Computed values

crystal, symmetry, case, method, remark, result
NaLa5S8, I-4, face: (0 0 1), r2SCAN+rVV10, -, contribution of {001} to the surface area of the equilibrium crystal shape (ECS) 4 %
Ca3AuSi4 (calcium gold silicide), P-6, -, r²SCAN, -, formation energy per atom -0.49 eV/atom
intermetallic La6Mg19Al4, F-43m, -, r²SCAN, -, net spin moment 0.00 μ_B/atom
intermetallic TiV2Ru2, I4/mmm, -, r²SCAN, -, cell volume per atom 13.7 Å3/atom
intermetallic Y2Ag2In, P4/mbm, -, r²SCAN, -, theoretical density 7.09 g/cm^3; formation energy with respect to competing phases 8 meV per atom; E_coh 3.71 eV/atom; total density of states (TDOS) at EF 0.78 per eV per atom
intermetallic YZrNi2, Pmn21, -, r²SCAN, -, modulus of rigidity (G) 33 GPa; modulus of elasticity 89 GPa
IrSiS, P21/c, -, r2SCAN+rVV10, -, formation energy per atom -0.65 eV/atom
KGaPo2, I4/mcm, -, HSE, -, net spin moment 0.00 μ_B/atom
Ni4GaN (nickel gallium nitride), Cmmm, (010) surface, r²SCAN, -, surface energy per unit area 0.59 J/m^2
GeSb2Se4, R3m, -, r2SCAN+rVV10, -, theoretical density 5.78 g/cm^3; formation energy with respect to competing phases 45 meV per atom; E_coh 3.15 eV/atom
SrRuSi, P4/nmm, -, r2SCAN+rVV10, -, modulus of rigidity (G) 28 GPa; modulus of elasticity 67 GPa
Ge3Mo2O9(10-2) surface, P-1, -, r2SCAN+U, may be polar, surface energy per unit area 1.35 J/m^2
TlV3S6 (thallium vanadium sulfide), Cm, (001) surface, r²SCAN, -, surface energy per unit area 0.12 J/m^2
Ta7V3O20, Cmmm, (110) surface, r²SCAN, may be polar, surface energy per unit area 1.43 J/m^2
LuZrCo2Si2, P21/m, (20-1) surface, r²SCAN, -, E_vac − EF 3.73 eV
RbNaGe2O5, Pna21, -, r²SCAN, -, depth of the in-gap state of the self-trapped hole 2.27 eV; self-trapping energy of the hole polaron 1.00 eV